Crystal	Symmetry	Functional	Bulk elastic modulus [GPa]
monoclinic Pt2InSi2	C2/m, #12	PBEsol	151
tetragonal Al2CuTi	P4/mmm, #123	PET-OMAD-S (machine-learned potential)	114
monoclinic Tl3KCs2I6	Cm, #8	PBEsol	13
orthorhombic Sn8SSe6Te	Cmmm, #65	PET-OMAD-S (machine-learned potential)	52
orthorhombic InLaSe2	Amm2, #38	LDA	69
orthorhombic Co2TaTiSi2	Amm2, #38	PBEsol	200
La2CdO2	I4/mmm	vdW-DF-cx	62
monoclinic Ni2AlCu3O6	C2/m, #12	PET-OMat-S (machine-learned potential)	140
monoclinic Hg2Ge2P3Sb	C2, #5	PBEsol	66
orthorhombic InGa4As4Bi	Imm2, #44	PBEsol	59
Hf3TiCN3	Pmmm	r2SCAN	276
tetragonal KCsTe	P42/mmc, #131	SG4	12
cubic AuK4Cl3	Pm-3m, #221	PET-MAD-S 1.6 (machine-learned potential)	16
trigonal TiAs2O6H2	P-3, #147	SevenNet-0+D3(BJ) (machine-learned potential)	17
BaTa2As2O11	R-3m	MACE-MPA-0 (machine-learned potential)	72
tetragonal Cu2PdY3	P4/mmm, #123	HSE06	75
cubic Mo2Nb	Fd-3m, #227	PBEsol	237
tetragonal NbCsNa2O4	I-42m, #121	GAM	37
tetragonal GaAgGeS4	I-4, #82	PET-OMAD-S (machine-learned potential)	39
orthorhombic SnAlLa2	Amm2, #38	PBEsol	55
rhombohedral Al5In2As6Sb	R3m, #160	MACE-MPA-0+D3(BJ) (machine-learned potential)	72
monoclinic Si10GeC	Cm, #8	PET-OMat-S (machine-learned potential)	90
FeB-type HfB	Pnma	r2SCAN	208
Ba2Zn2SiPb	P-6m2	vdW-DF	32
Cd3Zn5S8	P3m1	PET-OMat-S (machine-learned potential)	61
orthorhombic CaRb2ClI3	Immm, #71	MACE-MPA-0 (machine-learned potential)	13
trigonal Ta3NaCs2O9	P-3m1, #164	MACE-MPA-0+D3(BJ) (machine-learned potential)	179
cubic Ag2LiGe	Fm-3m, #225	LDA	92
monoclinic Ga3InSbAs3	Pm, #6	PET-OMat-S (machine-learned potential)	49
tetragonal Al2Cu2Pd2TiHf	P-4m2, #115	PBEsol	161
rhombohedral ScYLa2O6	R3, #146	HISS	140
monoclinic ThCaBr6	C2/m, #12	PET-MAD-S 1.6+D3(BJ) (machine-learned potential)	16